First-principles data

Sr₂Mg₄BiSb₃ (Amm2); PBEsol+D3(BJ) (remark: doubtful: the cell and its end members may not have kept one structure); mixing energy relative to SrMg₂Bi₂ and SrMg₂Sb₂ in the I4/mmm structure: 0.924 meV atom⁻¹